* Hf5ZrN5 (C2/m), neutral O interstitial defect (O_i), 44-atom supercell, referenced to the pure elements: HSE06 (remark: doubtful: it includes the strain energy of another functional's geometry) formation enthalpy -4.1 eV
* Sr3Ru4Sn4 (I-43m): PBEsol formation energy -0.3 eV per atom
* CsMg4As3 (P4/mmm): HSE06 computed width of the largest electronic gap close to EF 1.830 eV, computed HOMO-LUMO gap 1.830 eV
* Sc2CuGa2 (C2/m): r²SCAN+D3(BJ)-ATM DOS within ~0.4 eV of EF 0.583 states/eV per atom
* bis(hydrazine)manganese(II) chloride (C2/m): HLE17 computed width of the largest electronic gap close to EF 3.833 eV, computed HOMO-LUMO gap 3.833 eV
* Nb5Mo4 (0001) surface (P-3m1), film thickness 8.3 Å: PBEsol γ_surf 2.8 J/m²
* Sr2AsCl (11-20) surface (R-3m), film thickness 4.5 Å: r2SCAN VBM depth below vacuum 3.6 eV
* In2ZrCl6 (C2/m), (001) surface, 17.2 Å film: r2SCAN E_vac − E_CBM 4.1 eV
* MgHgZn2Te4 (P3m1), neutral missing Mg atom (VMg), 32-atom supercell: PBEsol (remark: doubtful) net μ_spin per cell 0.385 Bohr magnetons, highest spin moment of any atom 0.061 Bohr magnetons
* Ba3Mg4Au4 (Immm), neutral missing Ba atom (VBa) (14-fold site), 33-atom supercell, referenced to the pure elements: HSE06 (remark: doubtful: it includes the strain energy of another functional's geometry) formation enthalpy 2.5 eV
* MoIr8 (100) surface (I4/mmm), film thickness 16.3 Å: PBEsol vacuum work function 4.9 eV
* MnAuO3 (100) surface (P2_1/m), film thickness 8.9 Å: PET-OMat-S (machine-learned potential) (remark: not the ground state) γ_surf 1.0 J/m²
* BaInAlTe4 (P4/nbm), (100) surface, 12.8 Å film: HISS+SOC computed minimum direct energy gap 2.204 eV
* Fe2Si3 (P-3m1), Al substituting for Fe, 1 in 18: TM DOS within ~0.4 eV of EF 0.531 states/eV per atom
* TaNiTe2 (Pmna), neutral Ta self-interstitial (Ta_i), 32-atom supercell: rVV10 DOS within ~0.4 eV of EF 0.510 states/eV per atom
* Li3NbO4 (I4/mmm), (100) surface, 8.2 Å film: HISS+SOC computed minimum direct energy gap 5.383 eV
* Hf2RhZn, (110)-oriented slab, thickness ≈ 9 Å, Au substituted for the outermost Rh: PBEsol DOS within ~0.2 eV of EF 0.986 states/eV per atom
* HfTi2N (Cmmm), Cr substituting for Ti, 1 in 18: r2SCAN DOS within ~0.4 eV of EF 0.501 states/eV per atom
* VTaCSi (P-3m1), neutral Ta self-interstitial (Ta_i), 32-atom supercell, referenced to the pure elements: LDA (remark: doubtful: it includes the strain energy of another functional's geometry) formation enthalpy 2.1 eV
* Sr2VN3 (C2/c), (001) surface, 12.2 Å film: HSE06 E_vac − E_CBM 1.6 eV
* Zr2N2Te (P63/mmc), (11-20) surface, 5.5 Å film: HSE06 computed minimum direct energy gap 1.417 eV
* Ru2Ni3CuAl6 (P4mm), neutral Cu-on-Al antisite (site 1 of 6), 48-atom cell: r²SCAN+SOC DOS within ~0.4 eV of EF 0.437 states/eV per atom
* AlIn2Se3 (P1), 2D form, 1L: vdW-DF-C09 VBM depth below vacuum 5.9 eV
* Tl2MnCl2Br4 (I4/mmm): PBEsol volume per atom 27 Å³ per atom